Calculated properties

B solute at the (10-13)[1-210] STGB in hcp Ru, interstitial solute, areal density 1.5 nm⁻²; LAK + Landauer transport (remark: the same calculation in r2SCAN missed its lab check on pure metals' clean boundaries; may not be converged); increase in resistance-area product over the clean boundary: 0.014 fΩ m²; resistance–area product (RA): 0.332 fΩ m²; ⟨R⟩, average electron reflection probability: 37.0 %; area-normalised Landauer conductance, G/A: 1.115 ×10¹⁵ S/m²
4H-SiC in P63mc, Ti on Si's site next to interstitial N, 4H polytype, charge -1, Cs symmetry, local vibrational mode: the highest of 4, an asymmetric C-N-Si stretch; HSE06 at r2SCAN's lattice; harmonic frequency ω: 1450 cm⁻¹
SiI3OC(CH3)(CHC(CH3)(O)) adsorbed on Si-terminated NiSi2(111); r2SCAN+rVV10//rev-vdW-DF2 (remark: the same calculation in rev-vdW-DF2 missed its lab check on binding energies; a lower, chelated state may have been missed); Gibbs free energy change on adsorption (harmonic) at 200 °C and 10 Pa: -0.58 eV; Gibbs free energy change on adsorption (harmonic) at 300 °C and 10 Pa: -0.25 eV; Gibbs free energy change on adsorption (harmonic) at 400 °C and 10 Pa: 0.08 eV
the gas-phase ion-pair formation e⁻ + Nb(NtBu)F3 → Nb(NtBu)F2⁺ + F⁻ + e⁻; PBE0-D3(BJ)//ωB97X-D3(BJ) (remark: not checked against measurements); thermochemical threshold at 0 K: 10.45 eV
COH* dissociation into OH* and C* on the Ru/Si-terminated (110) surface of CsCl-type RuSi; rev-vdW-DF2 (remark: this method missed its lab check; the surface itself rearranges); Ea from the adsorbed reactant: 1.09 eV
tetragonal perovskite barium titanium oxide, substitutional Y on the Ti site; r2SCAN with HSE06 band edges + a polaron self-interaction correction (remark: the perfect host is probably unstable at 0 K; this method missed its lab check on levels); zero-phonon line (ZPL) for electron capture at q = 0: 2.95 eV; lattice reorganization energy λ (e⁻ capture, initial q = 0): 0.84 eV; mean energy of the phonons coupled to electron capture by a center of charge 0: 58 meV; lower bound on the HR factor for electron capture at charge 0: 14.5; classical barrier for nonradiative electron capture in the 0 charge state: 1.33 eV; 300 K emission peak width (FWHM) for capture of a CBM electron by the 0 charge state: 0.58 eV
hexagonal niobium disilicide in No. 181, (10-11)-oriented surface, outer planes as cut: NbSi/Si/Si2/Si at depths of 0.0/0.5/1.2/1.8 Å; optB88-vdW//rev-vdW-DF2 (remark: not checked against measurements); work function φ: 4.24 eV; vs measured: NbSi2 (P6222): work function = 4.18 eV (298 K)
the Σ99 (771)[1-10] symmetric tilt grain boundary in fcc Cu; DFT (r2SCAN) (remark: may depend on the cell's size); shortest Cu–Cu interatomic distance: 2.29 angstrom
non-polar orthorhombic (Pbcn) HfO2 with V on 6.25% of the cation sites and N on 3.12% of the anion sites, stress-free, one quasi-random Hf30V2O62N2 cell; DFT (PBEsol) (remark: not checked against measurements); ΔE vs. Pca2_1: 37.5 meV per formula unit
CoAl in Pm-3m, C trapped at a vacancy of Co; RPBE on rescaled r2SCAN geometries (remark: not checked against measurements; run without spin, though r2SCAN would give the crystal moments); log10 of the vacancy concentration per host atom required to trap 50% of the C at 100 °C: -4.8; log10 of the vacancy concentration per host atom required to trap 50% of the C at 400 °C: -3.1; log10 of the vacancy concentration per host atom required to trap 50% of the C at 800 °C: -2.3
Ir_Pd substitutional defect in amorphous Pd78Cu6Si16, site average; RPBE on r2SCAN geometries (remark: not checked against measurements; a learned potential made the glass; sites were chosen for an easy hop of the host's atom); attractive interaction energy with a neighbouring Pd vacancy (negative if repulsive): -0.06 eV; barrier to jump into a neighbouring Pd vacancy: 0.45 eV
an adlayer of NH2 on Si-terminated CoSi2(111), 1.12 nm² cell; r2SCAN+rVV10//rev-vdW-DF2 (remark: not checked against measurements; the surface itself rearranges); average formation energy per adsorbate at a coverage of 9.9 nm⁻², relative to gas-phase NH3 and H2: -0.70 eV; average formation energy per adsorbate at a coverage of 11.7 nm⁻², relative to gas-phase NH3 and H2: -0.61 eV; average formation energy per adsorbate at a coverage of 12.6 nm⁻², relative to gas-phase NH3 and H2: -0.49 eV; average formation energy per adsorbate at a coverage of 16.1 nm⁻², relative to gas-phase NH3 and H2: -0.05 eV
O vacancy with added F near the amorphous HfO2/amorphous InGa3Zn2O8 interface, 2.5 Å into the a-InGa3Zn2O8 from interface 1; DFT (r2SCAN) (remark: one site in one model; not checked against measurements); F binding energy at fixed charge state q = +1 (free-atom reference, positive = bound): 5.61 eV
reaction 8 AlH3(N(CH3)3)(g) + RuCl2(CO)3(g) → RuAl6(s) + 2 AlCl(g) + 8 N(CH3)3(g) + 3 CO(g) + 12 H2(g); ωB97M-V with measured sublimation enthalpies and rev-vdW-DF2's formation energy of the solid (remark: this method missed its lab check); ΔH_rxn(298 K): 0.42 eV
H adsorbed on clean diamond C(100)-2×1 with unbuckled dimers, 15.8 atoms/nm², removal of one surface atom as CH4(g), cell area 1.01 nm²; r2SCAN+rVV10 (remark: not checked against measurements; an upper bound; r2SCAN+rVV10's magnetism here may be an artefact); ΔE_removal at the most favorable site found, with any ligands drawn from the surface: 8.74 eV
decomposition of chemisorbed or physisorbed SiClF2 to surface-bound SiClF and F on Ni/Si-terminated NiSi(111); r2SCAN+rVV10//rev-vdW-DF2 (remark: not checked against measurements); reaction energy relative to isolated adsorbed species, without coadsorbate interactions: -0.43 eV
monoclinic hafnium dioxide, substitutional Li on the Hf site, charge-state-specific ground-state geometry; DFT (r2SCAN) (remark: not checked against measurements); E(1-/3-) - E_VBM: 0.86 eV; ∂(ε(-1/-3) − E_VBM)/∂P: 13 meV/GPa; pressure coefficient of the (-1/-3) transition level relative to the conduction band, as depth below the CBM: -8 meV/GPa
9R Li in R-3m; DFT (r2SCAN) (remark: not checked against measurements); (ρ₀λ)_a, constant mean free path: 9.86 ×10⁻¹⁶ Ω m²; ρλ along the c axis at constant λ: 9.69 ×10⁻¹⁶ Ω m²; direction-averaged ρ₀λ product (constant mean free path approximation): 9.80 ×10⁻¹⁶ Ω m²
pristine surface of amorphous InGaZnO4, Ti atom (bonded to 4 Cl, and to 2 O of the surface) of intact adsorbed TiCl4, adsorbed at a surface density of 0.86 × 10¹⁴ per cm²; r2SCAN+rVV10 (remark: one small patch, and a learned potential made the glass); min. Ti-Cl bond distance: 2.20 angstrom; maximum bond distance r_max(Ti–Cl): 2.54 angstrom; closest Ti–O contact distance to the surface: 1.86 angstrom; max. Ti-O bond length (adsorbate-substrate): 2.12 angstrom; height relative to the topmost heavy atom of the surface before adsorption: 0.4 angstrom
first transition state in the aqueous cleavage of the In-As bond of In(OH)2(H2O)-AsH2 (a cluster model of InAs) by acetic acid, 3 further explicit waters, etchant at 1 mol/L, a path on which the metal first binds the new group; at this point: In-O forms; B3LYP-D4/C-PCM; length of the In–As bond to the leaving group: 2.578 angstrom; imaginary-mode frequency νi (magnitude): 57 cm⁻¹; In-O distance (forming bond): 2.950 angstrom; forming bond–leaving group bond angle: 78 degrees
free pair of neutral potassium and iodine atoms, lowest state found, impact parameter b = 0, vs. Ecm; scalar-relativistic r2SCAN (remark: not checked against measurements); minimum internuclear distance at a collision energy of 1000 eV: 0.605 angstrom; minimum internuclear distance at a collision energy of 3000 eV: 0.411 angstrom
β-Si3N4(0001) with 6.0 OH and 6.0 NH per nm², etch step (*N)2(*NH)SiF + HF(g) + H2O(g) → (*N)(*NH)SiF2 + *NH + H2O(g) (HF breaking the Si-N back bond (to *N), with H2O as the proton's relay), 1.50 nm² cell; transition-state theory on rev-vdW-DF2//r2SCAN+rVV10 (remark: r2SCAN+rVV10 missed its lab check on barriers; the surface is metastable, as it has a lower form); log10 of the first-order rate constant in s⁻¹ for reaction of the adsorbed reactant at 25 °C: -8.2; log10 of the first-order rate constant in s⁻¹ for reaction of the adsorbed reactant at 250 °C: 0.1; log10 of the first-order rate constant in s⁻¹ for reaction of the adsorbed reactant at 600 °C: 4.5
bare W(110), reaction AlMe2(OiPr) → AlMe(OiPr)* + Me* (AlMe2(OiPr) = isopropoxodimethylaluminium) at a full inhibitor layer of butanethiol (bound by BuSH → C4H9* + S* + ½ H2; 2.7 per nm²), 1.48 nm² cell; rev-vdW-DF2//r2SCAN+rVV10 (remark: not checked against measurements; from a constrained structure, not a true saddle; the inhibitors move aside, over an unknown barrier; the top may be a constrained point on the way into the layer); ETS relative to the separated reactants: 0.01 eV; transition-state energy difference between the inhibited and uninhibited surfaces (inhibited − uninhibited, each at its best site): 2.57 eV
Hf0.5Zr0.5O2:Mg (Pca2₁, 3.12% cation-site substitution, 1.56% of O sites vacant for charge balance), (001) layer strained biaxially by -3%, random alloy modelled by a single Zr16Hf15MgO63 SQS, no domain walls, long axis as 1 and polarization direction as 3, fluorite taken as the nonpolar reference; DFT (r2SCAN) (remark: not checked against measurements); elastic constant C44: 89 GPa; elastic constant C55: 97 GPa; elastic constant C66: 143 GPa